Compound & Space group & Method & Mean interatomic distance between strontium and its 15 nearest neighbouring atoms [Å] & Mean interatomic distance between calcium and its 15 nearest neighbouring atoms [Å] \\
\hline
ordered Sr$_{1.5}$Ca$_{0.5}$PdNiAs$_{4}$ & Cm, monoclinic & DFT (r2SCAN) & 3.345 & 3.362 \\